DFT results

We ran DFT (r2SCAN) on tetragonal GdCo2Si2 (space group #139) and found that its enthalpy of formation is -0.73 eV/atom.
When rhombohedral Na2ReBr6(0001) surface (space group #148) is calculated with r²SCAN+rVV10, the ionization energy is 6.75 eV.
We ran a learned potential, on slabs that it relaxed and DFT didn't on tetragonal BaCdBi2 (space group #139) (face: (0 0 1)) and found that its average surface energy of the equilibrium crystal shape from slabs relaxed with a machine-learned potential rather than DFT is 0.55 J/m², its relative area of the predominant {hkl} family on the equilibrium crystal shape (ECS), from MLIP-optimized slabs without DFT reoptimization is 38 %, its flatness of the equilibrium crystal shape from slabs relaxed with a machine-learning potential rather than DFT is 1, its elongation of the Wulff polyhedron based on surface slabs relaxed by a machine-learned force field instead of DFT is 1.03, its Wulff shape sphericity (MLIP-relaxed slabs, no DFT relaxation) is 0.96 and its A({001})/A_total in the Wulff construction (slabs relaxed by MLIP only, not DFT) is 1 %.
We ran r²SCAN+rVV10, against HSE06's band edges on Bi on Se's site in Cd2TeSe (space group P-4m2) and found that its position of the defect's donor level below E_CBM is 1.10 eV, its acceptor level above the VBM is 0.94 eV, its deepest defect energy level (above the VBM or below the CBM, whichever is closer) is 0.41 eV, its defect PL peak position is 0.69 eV and its classical carrier capture barrier ΔEb is 0.48 eV.
When the (101) surface of PrPd2Al (space group Pnma) is calculated with DFT (r2SCAN), the adsorption energy of intact H2S (r²SCAN) is -0.76 eV.
We ran r²SCAN, against HSE06's band edges on an Ir_Si center in tetragonal MgBeSi2P4 (space group #82) and found that its position of the defect's donor level below E_CBM is 0.98 eV, its acceptor level above the VBM is 1.55 eV, its deepest defect energy level (above the VBM or below the CBM, whichever is closer) is 0.98 eV, its defect PL peak position is 0.80 eV and its classical carrier capture barrier ΔEb is 0.86 eV.
We ran DFT (r2SCAN) on cubic Rh2MnGa (space group #225) and found that its majority-minus-minority spin polarisation of the current is 0.00 %, its smallest unscreened plasma frequency for any polarisation direction is 3.60 eV, its plasma frequency maximized over polarization directions is 3.60 eV, its bulk resistivity times mean free path, ρ0λ is 19.2 10⁻¹⁶ Ω m², its (ρλ)_min (best transport axis) is 19.2 10⁻¹⁶ Ω m² and its worst-axis ρλ product is 19.2 10⁻¹⁶ Ω m².
We ran DFT (PBEsol) on orthorhombic ScNi12B6 (space group #36) and found that its theoretical density is 7.36 g cm⁻³, its E_compound − E_competing phases is 31 meV atom⁻¹ and its electronic density of states at the Fermi level N(EF) is 0.47 per eV per atom.